{"formula": "hydrogen-passivated Si(111) surface with one H per outermost Si atom", "case": "surface Si atom (bonded to 3 Si, and to Hf of the adsorbate; 0.2 Å above the adsorbate-free surface's top heavy atom) beside the adsorbed product of the step Si-H* + Hf(NEtMe)4 → Si-Hf(NEtMe)3* + HNEtMe, at a coverage of 0.87/nm²", "xc": "r2SCAN+rVV10", "remark": "the product may have lower forms", "Si–Si bond length [angstrom]": 2.37, "bond length between surface Si and adsorbate Hf [angstrom]": 2.83}
{"formula": "clean C54-TiSi2(001)", "case": "surface Si atom (bonded to Si and 3 Ti, and to C of the adsorbate; 0.1 Å above the adsorbate-free surface's top heavy atom) beside intact adsorbed W(CO)6, at a coverage of 0.64/nm²", "xc": "r2SCAN+rVV10", "remark": "the thin slab distorts; the surface is metastable, as it has a lower form; at best metastable, as a reacted form is lower", "Si–Si bond length [angstrom]": 2.56, "shortest Si–Ti bond length [angstrom]": 2.64, "maximum bond distance r_max(Si–Ti) [angstrom]": 2.89, "bond length between surface Si and adsorbate C [angstrom]": 1.93}
{"formula": "bare NiSi(010), in the setting Pnma, whose b is the shortest axis", "case": "surface Si atom (bonded to Si and 3 Ni, and to 2 O of the adsorbate; 0.6 Å above the adsorbate-free surface's top heavy atom) beside reacted RuO4 (split into O3Ru (on Ni and Si) and O (on Si)), coverage 0.89 per nm²", "xc": "r2SCAN+rVV10", "remark": "the thin slab distorts; the surface is metastable, as it has a lower form; other products may be lower", "Si–Si bond length [angstrom]": 2.41, "shortest Si–Ni bond length [angstrom]": 2.42, "maximum bond distance r_max(Si–Ni) [angstrom]": 2.55, "d_min(Si_surf–O_ads) [angstrom]": 1.65, "maximum bond length r_max(Si–O_ads) [angstrom]": 1.69}
{"formula": "buckled-dimer Si0.5Ge0.5(100)p(2×2) surface without adsorbates", "case": "surface Si atom (bonded to Si and 2 Ge, and to Cl of the adsorbate; 0.4 Å below the adsorbate-free surface's top heavy atom) beside reacted MoO2Cl2 (split into ClMoO2 (on Ge and Si) and Cl (on Si)), at a coverage of 0.82/nm²", "xc": "r2SCAN+rVV10", "remark": "one random arrangement of the alloy; other products may be lower", "Si–Si bond length [angstrom]": 2.35, "shortest Si–Ge bond length [angstrom]": 2.40, "maximum bond distance r_max(Si–Ge) [angstrom]": 2.53, "bond length between surface Si and adsorbate Cl [angstrom]": 2.10}